{"formula": "BaCaZn", "case": "(100) film, about 14 Å thick (on the ordered crystal's own axes)", "xc": "HISS+SOC", "workfunction [eV]": 2.75}
{"formula": "(10-11)-oriented rhombohedral GeSb2Se2Te2 surface", "sg": "R-3m", "case": "3.5 Å film", "xc": "r2SCAN meta-GGA", "workfunction [eV]": 4.88}